* rearranged configuration of F-bearing a-SiO$_{2}$ after F-for-O substitution (2.1 O nm⁻², 2 F per O), 1.45 nm² slab cell: HSE06//r²SCAN+rVV10 (remark: one patch of a glass that a learned potential made) energy of the highest occupied electronic state in the slab's upper half, with the vacuum level at zero -10.31 eV, vacuum-referenced CBM projected on the upper half of the slab -1.97 eV
* non-crystalline InGaZnO$_{4}$, O atom (bonded to 2 In and 1 Ga; 3.41 Å from the defect) at an O vacancy holding one H (charge -1; as H on metal; the missing O was bonded to 1 In, 1 Ga and 1 Zn; nearest metals Ga at 1.4 Å, In at 1.7 Å, Zn at 2.2 Å, Zn at 3.3 Å and In at 3.5 Å): HSE06 on r²SCAN geometries (remark: such values missed their lab check; a learned potential made the glass; metals trap two of the electrons, and in HSE06 such forms are almost never as stable as charge +1) NQCC C_Q for ¹⁷O 4.06 MHz
* TiCl4 adsorbed on hydroxylated monoclinic HfO2(-111), with 2.3 terminal OH, 2.3 bridging OH and 2.3 H2O per nm², coverage 0.76 per nm², intact: r²SCAN+rVV10 (remark: partly dissociated, with a bond stretched by over 18%; a bond of the surface opens) net Bader charge of the adsorbate -0.45 e, VL shift upon adsorption 0.86 eV